DFT results

We ran HSE06 on a P interstitial in rutile TiO2 and found that its transition level above valence band (+5/+4) is 3.08 eV and its transition level below conduction band (+5/+4) is 0.32 eV.
When a Mg atom occupying a Ga lattice site in 2H-GaSb is calculated with HSE06, the transition level above valence band (0/-1) is 0.02 eV and the transition level below conduction band (0/-1) is 0.72 eV.
When a Mg atom occupying an Al lattice site in α-CaAlF5 is calculated with HSE06 (remark: further charges may be stable), the transition level above valence band (0/-1) is 1.54 eV and the transition level below conduction band (0/-1) is 8.09 eV.
We ran DD-RSH-CAM on a H interstitial in Zn4P6ON12 (space group #217) and found that its transition level above valence band (+1/-1) is 3.92 eV and its transition level below conduction band (+1/-1) is 1.77 eV.
We ran r2SCAN+rVV10 with HSE06 band edges on As on Se's site in Ga5As3Se3 (space group Pmm2) (site 2h at 0.5 0.35 0.28) (remark: further charges may be stable) and found that its transition level above valence band (0/-1) is 0.39 eV and its transition level below conduction band (0/-1) is 1.08 eV.
We ran r²SCAN on a H interstitial next to a H interstitial in zircon (ZrSiO4) and found that its transition level above valence band (+2/0) is 2.93 eV and its transition level above valence band (0/-2) is 4.77 eV.
When a Te-on-Zn antisite defect in Zn8TeSe7 (space group #216) (site 16e at 0.62 0.62 0.62) is calculated with HSE06 (remark: further charges may be stable), the transition level above valence band (+2/+1) is 0.21 eV, the transition level below conduction band (+2/+1) is 1.86 eV, the transition level above valence band (+1/0) is 0.61 eV, the transition level below conduction band (+1/0) is 1.47 eV, the transition level above valence band (0/-1) is 1.82 eV and the transition level below conduction band (0/-1) is 0.25 eV.
We ran HSE06 on a F atom occupying a Se lattice site in Zn5TeSe4 (space group #119) (site 4f at 0 0.5 0.05) and found that its transition level above valence band (+1/-1) is 1.75 eV and its transition level below conduction band (+1/-1) is 0.32 eV.
When a Sr atom occupying an Ag lattice site in Ag2In2SeS3 (space group #5) is calculated with r2SCAN+rVV10 with HSE06 band edges, the transition level above valence band (+1/0) is 1.33 eV and the transition level below conduction band (+1/0) is 0.02 eV.
We ran HSE06 on a C atom occupying an O lattice site in Sr3P6O6N8 (space group #147) and found that its transition level above valence band (+4/+3) is 0.11 eV, its transition level below conduction band (+4/+3) is 5.90 eV, its transition level above valence band (+3/+2) is 0.53 eV, its transition level below conduction band (+3/+2) is 5.48 eV, its transition level above valence band (+2/+1) is 0.98 eV and its transition level below conduction band (+2/+1) is 5.03 eV.
We ran r²SCAN on an O atom occupying a F lattice site next to a native F interstitial in cubic CaF2 (remark: O_F–F_i(-2) is lower with its parts further apart) and found that its transition level above valence band (-1/-2) is 3.76 eV.
We ran r2SCAN with HSE06 band edges on Si on B's site in Tb3WO6(BO3) (space group P63) (remark: 4f levels left out) and found that its transition level above valence band (+1/0) is 4.00 eV, its transition level below conduction band (+1/0) is 0.86 eV, its transition level above valence band (0/-1) is 4.02 eV and its transition level below conduction band (0/-1) is 0.84 eV.
We ran r2SCAN with HSE06 band edges on a Gd atom occupying a Zn lattice site in MgZn4S5 (space group #156) (site 1b at 1/3 2/3 0.1) (remark: further charges may be stable; 4f levels left out) and found that its transition level above valence band (+1/0) is 3.26 eV and its transition level below conduction band (+1/0) is 0.19 eV.
We ran HSE06 on interstitial Se in Zr2N2Se (space group P63/mmc) (remark: further charges may be stable) and found that its transition level above valence band (+2/0) is 0.51 eV and its transition level below conduction band (+2/0) is 0.64 eV.
When a substitutional Br dopant in trigonal Se (space group #152) is calculated with HSE06, the transition level above valence band (+1/0) is 0.67 eV, the transition level below conduction band (+1/0) is 0.90 eV, the transition level above valence band (0/-1) is 0.91 eV and the transition level below conduction band (0/-1) is 0.66 eV.
When a S atom occupying an O lattice site next to a W atom occupying a Hf lattice site in baddeleyite-type HfO2 is calculated with PBE0 (remark: some electrons of S_O–W_Hf(-3) may be the host's own; some electrons of S_O–W_Hf(-4) may be the host's own; a level of S_O–W_Hf may be missing), the transition level above valence band (-3/-4) is 5.91 eV.